Computed values

Crystal; Space group; System; Functional; Result
Y₂SbO₄(AsO₄); P2/c, no. 13; (010)-oriented surface; DFT (r2SCAN); surface energy 0.91 J/m2
Cu₈AlGe; P2₁, no. 4; -; DFT (r2SCAN); bulk modulus K 146 GPa
hexagonal zirconium monoxide; -; -; DFT (r2SCAN); "ρ 6.92 g/cc; cohesive energy E_c 7.17 eV/atom; Fermi-level density of states 0.023 per eV per atom"
Mo4Al3Ge5; P3212; -; r2SCAN, with independent particles; "film k at 365 nm 2.39; real part of the film's complex refractive index at 365 nm 3.86"
Ba₃Lu₂Mg₂Zn₃O₁₁; F4̄3m, no. 216; temperature: 300; Boltzmann equation in r2SCAN; "average lattice thermal conductivity at 300 K from the Boltzmann transport equation with r2SCAN 2.03 W/(m K); lattice thermal conductivity along the least conductive direction at 300 K (BTE, r2SCAN) 2.03 W/(m K); max/min LTC anisotropy at 300 K (DFT-r2SCAN + BTE) 1.00; mean relative phonon linewidth at 300 K (r2SCAN) 3.4 %; fraction of the phonon thermal conductivity carried by interband tunneling at 300 K (r2SCAN BTE) 23.95 %"
Hf₂BeB₃; Fmmm, no. 69; -; DFT (r2SCAN); net spin moment 0.00 μ_B/atom
BiSbTe₂Se; R3m, no. 160; -; DFT (r2SCAN); computed energy gap 0.57 eV
Li3ScMo2Rh6; Immm; -; rev-vdW-DF2; atomic volume 13.9 A^3/atom
CaBeGe; P-6m2; -; DFT (r2SCAN); net spin moment 0.00 μ_B/atom
zinc-blende gallium(III) phosphide; -; -; a thermal average over PBEsol's bands (fitted to HSE06's, with spin-orbit coupling); conductivity effective mass of holes from the HSE06 band structure 0.490 m_e
GaAlBi2; I-42d; -; r2SCAN+rVV10; E_f 0.02 eV/atom
Sc₂SeS₂; Immm, no. 71; -; r2SCAN+rVV10; E_f -2.12 eV/atom